DFT results

* bare wurtzite ZnO(10-10), surface Zn atom (bonded to 3 O, and to S of the adsorbate; level with the adsorbate-free surface's top heavy atom) beside intact adsorbed EtSH, coverage 0.75 per nm²: PBEsol ΔSCF on r²SCAN+rVV10 geometries (remark: its lab check passed, but had no case like this; at best metastable, as a reacted form is lower) core-level Zn 2p3/2 binding-energy shift (relative to the substrate's own line) 0.36 eV